According to hybrid DFT (HSE06), interstitial C in α-Al2O3 (R-3c) (in its lowest form at each charge) (remark: a doubtful state; not checked against measurements) has a relaxation volume ΔV_rel of the -1 charge state, Fermi energy at the valence band edge of 12.9 Å3 and a defect relaxation volume in charge state -1 at EF = E_CBM of 4.7 Å3.

At the DFT (r2SCAN) level, the (Ga_Si–Ga_Si) defect complex in 4H-silicon carbide (most stable geometry for each charge state) (remark: the spin is unsure; not checked against measurements) shows a V_rel (q = 0) of 8.2 Å3, a dE_f/dε for biaxial strain in the (001) plane, tension positive, q = 0 of -137 meV/%, a dE_f/dε for uniaxial stress ∥ [100] (ε > 0 in tension, q = 0, min. over orientations) of -110 meV/% and a highest slope of formation energy vs. tensile strain among defect orientations, uniaxial stress along [100], charge 0 of 56 meV/%.

At the hybrid DFT (HSE06) level, the (N_i–Si_Ga) defect complex in gallium nitride (GaN) (most stable geometry for each charge state) (remark: not checked against measurements) shows a relaxation volume ΔV_rel of the +1 charge state, Fermi energy at the valence band edge of 7.2 Å3, a defect relaxation volume in charge state +1 at EF = E_CBM of 13.3 Å3, a sensitivity of the defect formation energy to biaxial tensile strain in the (001) plane, charge state +1, electron chemical potential at the VBM of -112 meV/%, a rate of change of the formation energy with uniaxial-stress tensile strain along [100], q = +1, Fermi energy at the valence band edge, lowest value over orientations of -63 meV/% and a max ∂E_form/∂ε for [100] uniaxial stress, tension positive, maximum taken over orientations, charge state q = +1, εF = VBM of 13 meV/%.